DFT results

Calculations on SrBe3O4 (P-62c, #190) with r2SCAN+rVV10 yield a density-of-states mass of the electrons of 0.51 mₑ, a density-of-states mass of the holes of 3.22 mₑ, an electrons' least distance to the next band, among the states near their edge of 0.58 eV, an electron mass in the lightest direction of 0.48 mₑ, an electron mass in the heaviest direction of 0.60 mₑ and a distance from the electrons' edge to the other spin's of 0.00 eV.

With r2SCAN+rVV10, we obtain for Ag2ZnSnS4 (I-42m, #121) a density-of-states mass of the electrons of 0.15 mₑ, a density-of-states mass of the holes of 1.78 mₑ, an electrons' least distance to the next band, among the states near their edge of 2.09 eV, an electron mass in the lightest direction of 0.14 mₑ, an electron mass in the heaviest direction of 0.22 mₑ and a distance from the electrons' edge to the other spin's of 0.00 eV.